First-principles data

We ran r²SCAN on an extra Co atom in ordinary-density amorphous SiO2 built by bond switching (charge state 0, averaged over the lowest-energy site in each cell) (remark: the glass is a bond-switching model) and found that its Bader partial charge of cobalt is 0.43 e and its net magnetic moment (spin) is 1 μB. When a Co atom (in C11H10Co2O5; bonded to 5 C and Co, and to Ti of the surface) of the adsorbed product of the step CCTBA → CO* + C11H10Co2O5* (CCTBA dissociates at its Co-C bond) on pristine TiN (100) facet (adsorption density 0.86 nm⁻²) is calculated with r2SCAN on r2SCAN+rVV10 geometries (remark: the product may have lower forms), the Q_Bader of Co (ground state) is 0.45 e, the QTAIM charge of Co in the presence of the core hole, including the hole's charge is 0.33 e and the adsorbate's uptake of Bader electrons in response to core ionisation (overstates the charge transfer) is 0.66. We ran r²SCAN on an extra Co atom in densified amorphous SiO2 (charge +3, mean over cells' lowest sites) (remark: the glass is a bond-switching model; charge or spin leaves the guest in some cells) and found that its Bader partial charge of cobalt is 1.59 e and its net magnetic moment (spin) is 4 μB. When Co migration by the vacancy mechanism in HfC [Fm-3m] (on Hf's site, paired with a vacancy of Hf) is calculated with r²SCAN, the q_Bader(Co) at the transition state is 0.63 e, the m_Co at the TS is 1.57 μB, the relaxation volume at the saddle point is 3.2 Å3 and the minimum Co-C distance at the transition state is 2.04 angstrom. We ran r²SCAN on amorphous Ge2As3Se5 with one added Co atom (charge state 0, averaged over the lowest-energy site in each cell) (remark: a learned potential made the glass; the guest binds to a flaw of the glass in some cells) and found that its Bader partial charge of cobalt is 0.41 e and its net magnetic moment (spin) is 1 μB. When cobalt at an interstitial site (Co_i) in molybdenum silicide MoSi2 [No. 139] is calculated with r²SCAN, the partial charge on cobalt from Bader analysis is -2.42 e, the local magnetic moment on Co is 0 μB, the V_rel is 16.4 Å3, the shortest cobalt-silicon distance is 2.03 angstrom and the shortest cobalt-molybdenum distance is 2.60 angstrom. We ran r²SCAN on an interstitial Co impurity in hydrogenated silicon carbonitride dielectric (amorphous SiCN:H, [H] = 21 at.%) (charge state -1, averaged over the lowest-energy site in each cell) (remark: the glass is a bond-switching model; the guest binds to a flaw of the glass in some cells) and found that its Bader partial charge of cobalt is 0.03 e and its net magnetic moment (spin) is 1 μB.